DFT results

When the Br_O defect in trigonal yttrium oxide fluoride is calculated with r2SCAN (remark: this charge state isn't settled), the nearest-neighbour Br–Y distance, charge state -3 is 2.63 Å and the Δr(Br) from the lattice site, q = -3 is 0.47 Å.